DFT results

Crystal & Case & Method & Remark & Result \\
\hline
C on Si's site near the interface of nitrided SiO2 on the polar faces of 4H-SiC & 5.8 Å into the 4H-SiC from interface 1, the Si face, (0001), of 4H-SiC against nitrided SiO2, at a site bonded to 4 C & HSE06 & one site in one model & net spin magnetic moment in charge state 0 0.00 Bohr magnetons; shortest bond length of the C atom, to C, charge state 0 1.633 angstrom; intrinsic atomic orbital (IAO) partial charge of C in charge state 0 0.09 e \\
N on O's site with added F near the interface of amorphous SiO2 on amorphous InGaZnO4 (model 2) & 3.5 Å into the amorphous InGaZnO4 from interface 1 & HSE06 & one site in one model & net spin magnetic moment in charge state +1 1 Bohr magnetons; highest Hirshfeld atomic spin density, on N, q = +1 0.55 Bohr magnetons \\